First-principles data

crystal; case; method; remark; result
Nb_2 cluster on the clean m-HfO₂(1̄11) surface; lowest form found, unreacted with the surface; PBEsol; the same calculation in r2SCAN+rVV10 missed its lab check; energy per atom relative to the bulk metal 2.98 eV
cluster of 5 tungsten atoms on the otherwise adsorbate-free (110) face of rutile TiO₂; lowest form found, unreacted with the surface; r2SCAN+rVV10; "this method missed its lab check; the program warned about an electronic state; depends on the slab's thickness"; "energy per atom relative to the bulk metal 2.52 eV; binding energy per atom against free atoms (positive if bound) 5.83 eV"
Rh_3 cluster on the clean m-ZrO₂(1̄11) surface; lowest form found, unreacted with the surface; rev-vdW-DF2; the same calculation in r2SCAN+rVV10 missed its lab check; "energy per atom relative to the bulk metal 2.38 eV; binding energy per atom against free atoms (positive if bound) 3.73 eV"
a 5-atom Ti cluster on bare GaN(10-10); lowest form found, unreacted with the surface; PBEsol; "the same calculation in r2SCAN+rVV10 missed its lab check; rests on an intact structure that is metastable against reacting with the surface"; "energy per atom relative to the bulk metal 0.78 eV; binding energy per atom against free atoms (positive if bound) 5.04 eV"
Pd_5 on TiN(111):F, with F in all sites of the next N layer; lowest form found, unreacted with the surface; r2SCAN+rVV10; "this method missed its lab check; rests on an intact structure that is metastable against reacting with the surface; this method wrongly makes the bulk metal magnetic; an idealized termination"; energy per atom relative to the bulk metal 2.22 eV
Pd3 cluster on Pt(111); lowest form found, unreacted with the surface; RPBE; "the same calculation in r2SCAN+rVV10 missed its lab check; this method wrongly makes the bulk metal magnetic"; energy per atom relative to the bulk metal 0.32 eV
cluster of 6 tantalum atoms on a silanized, (101)-oriented α-cristobalite SiO₂ substrate with 2.4 trimethylsilyloxy and 2.4 OH groups per square nanometre; lowest form found, unreacted with the surface; PBEsol; "the same calculation in r2SCAN+rVV10 missed its lab check; may include a change of the surface itself; an atom lies within the surface; rests on an intact structure that is metastable against reacting with the surface"; "energy per atom relative to the bulk metal 3.11 eV; binding energy per atom against free atoms (positive if bound) 5.83 eV"
Ta_6/β-Si₃N₄(0001) (bare surface); lowest form found, unreacted with the surface; rev-vdW-DF2; "the same calculation in r2SCAN+rVV10 missed its lab check; an atom lies within the surface; rests on an intact structure that is metastable against reacting with the surface; a cluster reacted with the surface in this method; the surface is metastable, as it has a lower form; the flat form isn't level"; "energy per atom relative to the bulk metal 0.93 eV; binding energy per atom against free atoms (positive if bound) 7.32 eV; energy to split into adsorbed clusters of 4 and 2 atoms -2.03 eV; energy to split into adsorbed clusters of 3 and 3 atoms -2.04 eV"
W_3 cluster on the clean m-WO₃(001) surface; lowest form found, unreacted with the surface; r2SCAN+rVV10; "this method missed its lab check; may include a change of the surface itself; an atom lies within the surface; rests on an intact structure that is metastable against reacting with the surface"; "energy per atom relative to the bulk metal 2.36 eV; binding energy per atom against free atoms (positive if bound) 6.00 eV"
supported 4-atom Al cluster on adsorbate-free C54-TiSi₂(001); lowest form found, unreacted with the surface; r2SCAN+rVV10; "this method missed its lab check; the thin slab distorts; the surface is metastable, as it has a lower form"; "energy per atom relative to the bulk metal -0.04 eV; binding energy per atom against free atoms (positive if bound) 3.78 eV; energy to split into adsorbed clusters of 2 and 2 atoms 0.37 eV"
supported Pd_6 cluster on the θ-TaN(0001) surface with a complete NH layer in the next N positions; lowest form found, unreacted with the surface; r2SCAN+rVV10; "this method missed its lab check; a larger cell may hold a lower, longer shape; the program warned about an electronic state; the slab's magnetism may be an artefact; this method wrongly makes the bulk metal magnetic; an idealized termination"; energy per atom relative to the bulk metal 1.87 eV
2-atom Al nanocluster on a single-layer 1T-SnS₂ nanosheet; lowest form found, unreacted with the surface; PBEsol; "the same calculation in r2SCAN+rVV10 missed its lab check; rests on an intact structure that is metastable against reacting with the surface"; "energy per atom relative to the bulk metal 0.93 eV; binding energy per atom against free atoms (positive if bound) 2.88 eV"
Zn3 cluster on defective freestanding 1L-MoS₂, with 1 of every 16 top-face S atoms missing; lowest form found, unreacted with the surface; PBEsol; the same calculation in r2SCAN+rVV10 missed its lab check; "energy per atom relative to the bulk metal 0.68 eV; binding energy per atom against free atoms (positive if bound) 0.91 eV"
a 2-atom Co cluster on bare RuAl(110); lowest form found, unreacted with the surface; r2SCAN+rVV10; "this method missed its lab check; the program warned about an electronic state; the slab's magnetism may be an artefact; the reference is hcp Co, though this method puts fcc lower"; energy per atom relative to the bulk metal 0.91 eV